Within optB88-vdW, carbon dioxide (#136) (remark: doubtful) is found to have a direction-averaged hole mass m_h (harmonic mean) of 2.952 m_0.
Within MS-PBEl, SrAu3Al2 (#191) is found to have a calculated bandgap of 0.0 eV.